Simulation summary

1. Ta2O5 (space group Cmcm): r²SCAN bulk over shear modulus 3.33, longitudinal sound speed 4.81 km/s, transverse sound speed 2.22 km/s, mean sound speed 2.51 km/s, Debye temperature 309 K, minimum lattice thermal conductivity 0.88 W/(m K) [lab value: Ta2O5 (phase not stated): longitudinal speed of sound = 4.8 km/s (textured sputtered film, surface acoustic waves), transverse speed of sound = 2.6 km/s (textured sputtered film, surface acoustic waves)]
2. Ba4AgAuO6 (space group Cmcm): r²SCAN bulk over shear modulus 2.21, longitudinal sound speed 4.20 km/s, transverse sound speed 2.23 km/s, mean sound speed 2.49 km/s, Debye temperature 281 K, minimum lattice thermal conductivity 0.69 W/(m K)
3. V2MoSiO6 (space group P1): r2SCAN+U bulk over shear modulus 2.21, longitudinal sound speed 8.13 km/s, transverse sound speed 4.32 km/s, mean sound speed 4.83 km/s, Debye temperature 667 K, minimum lattice thermal conductivity 2.0 W/(m K)
4. Ca4SnTe5 (space group I4/mmm): r2SCAN+rVV10 bulk over shear modulus 1.58, longitudinal sound speed 4.06 km/s, transverse sound speed 2.38 km/s, mean sound speed 2.64 km/s, Debye temperature 247 K, minimum lattice thermal conductivity 0.49 W/(m K)
5. C6H12MnN8O4 (space group P-1): r2SCAN+rVV10 bulk over shear modulus 2.49, longitudinal sound speed 4.15 km/s, transverse sound speed 2.12 km/s, mean sound speed 2.38 km/s, Debye temperature 334 K, minimum lattice thermal conductivity 1.0 W/(m K)
6. PdZr3S6 (space group R-3): r²SCAN (remark: metallic, and in good metals electrons carry most of the heat) bulk over shear modulus 2.42, longitudinal sound speed 4.56 km/s, transverse sound speed 2.35 km/s, mean sound speed 2.63 km/s, Debye temperature 285 K, minimum lattice thermal conductivity 0.68 W/(m K)
7. LaF3 (space group Pmmn): r²SCAN bulk over shear modulus 2.61, longitudinal sound speed 4.37 km/s, transverse sound speed 2.20 km/s, mean sound speed 2.47 km/s, Debye temperature 315 K, minimum lattice thermal conductivity 0.90 W/(m K) [lab value: LaF3 (hexagonal, P-3c1): Debye temperature = 392 K]
8. Ta3MnB7 (space group Cmcm): r²SCAN (remark: metallic, and in good metals electrons carry most of the heat) bulk over shear modulus 1.40, longitudinal sound speed 7.34 km/s, transverse sound speed 4.44 km/s, mean sound speed 4.91 km/s, Debye temperature 703 K, minimum lattice thermal conductivity 2.1 W/(m K)
9. Zr2Zn3In (space group Fmmm): r²SCAN (remark: metallic, and in good metals electrons carry most of the heat) bulk over shear modulus 1.50, longitudinal sound speed 5.23 km/s, transverse sound speed 3.11 km/s, mean sound speed 3.44 km/s, Debye temperature 389 K, minimum lattice thermal conductivity 0.92 W/(m K)
10. CaCuAu4Zn2 (space group R-3m): r²SCAN (remark: metallic, and in good metals electrons carry most of the heat) bulk over shear modulus 3.60, longitudinal sound speed 3.10 km/s, transverse sound speed 1.40 km/s, mean sound speed 1.58 km/s, Debye temperature 179 K, minimum lattice thermal conductivity 0.48 W/(m K)
11. perovskite TbMnO3: r2SCAN+U bulk over shear modulus 2.20, longitudinal sound speed 6.06 km/s, transverse sound speed 3.22 km/s, mean sound speed 3.60 km/s, Debye temperature 476 K, minimum lattice thermal conductivity 1.4 W/(m K)
12. Zr3Cu4Sn2 (space group P-62m): r²SCAN (remark: metallic, and in good metals electrons carry most of the heat) bulk over shear modulus 2.01, longitudinal sound speed 5.12 km/s, transverse sound speed 2.80 km/s, mean sound speed 3.12 km/s, Debye temperature 357 K, minimum lattice thermal conductivity 0.88 W/(m K)